Formula	Space group	Case	Functional	Result
tetragonal Al3Ru2	I4/mmm	Bi incorporated on the Al sublattice (next to 6 Al and 8 Ru), site fraction 1/15	r2SCAN+SOC	electronic density of states near the Fermi level (within about 0.4 eV) 0.218 states/eV per atom
InPd<sub>3</sub>Ti<sub>2</sub>	P-3m1	Au<sub>Pd</sub> defect (next to 1 In, 6 Pd and 7 Ti), 1 in 18	r2SCAN+rVV10	electronic density of states near the Fermi level (within about 0.4 eV) 0.836 states/eV per atom
HfIrRh<sub>2</sub>	P4/mmm	-	PBEsol	electronic density of states near the Fermi level (within about 0.4 eV) 0.850 states/eV per atom
discandium carbide (Sc<sub>2</sub>C)	P-3m1	-	TM	electronic density of states near the Fermi level (within about 0.4 eV) 0.782 states/eV per atom
In12Se15S	R3m	-	HSE06+D3(BJ)	electronic density of states near the Fermi level (within about 0.4 eV) 0.149 states/eV per atom
SrAgSi	P63/mmc	Ca substituting for Sr, 1 in 8	r2SCAN+SOC	electronic density of states near the Fermi level (within about 0.4 eV) 0.671 states/eV per atom
stannous sulfide (SnS)	Amm2	Cl<sub>S</sub> defect (4-fold site), 1 in 12	optPBE-vdW	electronic density of states near the Fermi level (within about 0.4 eV) 0.159 states/eV per atom
Ge<sub>4</sub>MnNi<sub>3</sub>Sr<sub>2</sub>	C222	Zn<sub>Ni</sub> defect (5-fold site), 1 in 9	r2SCAN	electronic density of states near the Fermi level (within about 0.4 eV) 0.536 states/eV per atom; spin polarisation near the Fermi level 2.96 %; total spin moment m<sub>s</sub> of the cell 9.998 Bohr magnetons; highest spin magnetic moment among all atomic sites 3.755 Bohr magnetons